Calculated properties

rock-salt ScN in #225, (110) slab, 9.5 Å thin film by LDA -> E_vac − E_CBM 3.36 eV
ordered Sn0.5Si0.5O2 in #20, (110) slab, 5.1 Å thin film by GGA-PBEsol -> E_surf 0.38 J/m^2
ordered NaTa0.5Nb0.5O3 in #146, V_Nb^×, periodic cell with 40 atoms by AM05 -> cell spin magnetic moment 5 μB, maximum local spin moment 0.799 μB
2H-CuAlO2, Al_Cu^×, periodic cell with 32 atoms by GGA-PBEsol -> average outward relaxation of the first-neighbor shell around the defect 0.028 Å, displacement d_max of the most displaced host atom 0.028 Å
ordered Al0.25In0.25Ga0.5Sb in #8 by GGA-PBEsol -> density ρ 5.275 g/cm3, average nearest-neighbor distance ⟨d_NN⟩ 2.671 Å, unit-cell edge length a 14.47 Å, lattice parameter b 8.766 Å, unit cell dimension c 10.51 Å, β (conventional cell) 133.5 degrees
ordered Ga0.5Al0.5As in #156 by r²SCAN -> unit-cell edge length a 4.000 Å, unit cell dimension c 6.589 Å, density ρ 4.483 g/cm3, average nearest-neighbor distance ⟨d_NN⟩ 2.454 Å, minimum nearest-neighbour distance 2.450 Å
Ir1 Ru1 in #166, (11-20) slab, 5.4 Å thin film by GGA-PBEsol -> E_surf 3.40 J/m^2
ordered In0.8Ga0.2Sb in #160, Te_Sb (site 1 of 5), Te doping level: 20% by GGA-PBE -> unit-cell edge length a 4.712 Å, unit cell dimension c 57.12 Å, avg. dopant–NN distance (4 neighbors) 2.975 Å, relative change in volume per atom 3.920 %